Computed values

Compound; System; Method; Remark; Result
Ge(111) with a monolayer of H (one on each outermost Ge atom); etch step (*Ge)3GeH + NF2(g) → (*Ge)3Ge• + NHF2(g) (NF2• taking H), 1.25 nm² cell; HSE06-D3(BJ)//r2SCAN+rVV10; its k-points omit Γ, so the gap may be too wide; "theoretical pre-reaction bandgap of the thin slab with surface states 1.82 eV; E_HOMO − E_vac of the slab before reaction -4.88 eV; vacuum-aligned LUMO level of the starting slab -3.06 eV; theoretical electronic band gap of the thin slab in the transition structure, with surface states included 0.86 eV; theoretical HOMO–LUMO gap of the thin slab after the step (including surface states, any gaseous product removed) 0.90 eV; position of the slab's highest occupied electronic level after the step and loss of any gaseous product (vacuum level set to zero) -4.88 eV"
NH2/NH-terminated β-Si3N4(0001) (6.0 and 6.0 nm⁻², respectively); reaction N-H* + PO(OMe)3 → N-PO(OMe)2* + MeOH (first ligand exchange), 1.50 nm² cell; HSE06-D3(BJ)//r2SCAN+rVV10; -; "theoretical pre-reaction bandgap of the thin slab with surface states included 4.14 eV; E_HOMO − E_vac of the slab before the reaction step -4.87 eV; E_LUMO − E_vac of the slab before reaction -0.73 eV; theoretical thin-slab band gap with surface states for the activated complex 4.43 eV; theoretical HOMO–LUMO gap of the thin slab after reaction (including surface states, any gaseous by-product removed) 4.24 eV; ε_HOMO of the product slab relative to the vacuum level after removal of any volatile product -4.87 eV"